First-principles data

The band of the Hf-N stretch of NH bonded to C and Hf (one mode per cell) at the reacting site after the step O-HfCl3* + MeNH2 → O-HfCl2(NHMe)* + HCl (earlier: HfCl4 binds at O-H and loses Cl as HCl) on (101) surface of α-cristobalite SiO2 with 4.9 Q³ silanols/nm² (lateral cell size 1.6 nm²) was studied in rev-vdW-DF2 (remark: such values missed their lab check in r2SCAN+rVV10; the product may have lower forms; less sure, as it couples to atoms that were held), where its harm. freq. equals 464 1/cm.